Simulation summary

* Sb₂CrS₆ (space group #2), P_{S} center (next to 1 Cr and 2 Sb), 1 in 24: r2SCAN+rVV10 electronic density of states near the Fermi level (within about 0.4 eV) 0.258 states/eV per atom, cell spin magnetic moment 9.933 μB, highest spin moment of any atom 2.922 μB
* Cs₂PbF₂Cl₂ (space group #139), (100) facet, 9.7 Å film: N12-SX calculated energy band gap 4.84 eV
* monoclinic hafnium dioxide, (110) facet, 10.8 Å film: PBEsol ionization energy 5.93 eV
* Hf2TaIr (space group P4/mmm), Pt substituting for Ir, 1 in 8: HSE06 energy of substitution -0.17 eV
* Nb₃Ti₅C₈ (space group #160), B_{C} center (site 2 of 8), 4.17% B: r2SCAN a 3.112 angstrom, length of lattice vector c 60.78 angstrom, mean distance between the dopant and its 6 nearest neighbours 2.239 angstrom, relative variation of the volume per atom 0.395 %
* CaMg4Rh (space group Pmma): r2SCAN a 8.678 angstrom, unit-cell edge length b 4.244 angstrom, length of lattice vector c 7.505 angstrom
* ZrSnSe₄ (space group #31): rVV10 volume 27.0 A^3/atom
* Zr₄PtAg (space group #123), (110) facet, 9.4 Å film: r2SCAN+SOC electronic density of states near the Fermi level (within about 0.2 eV) 1.010 states/eV per atom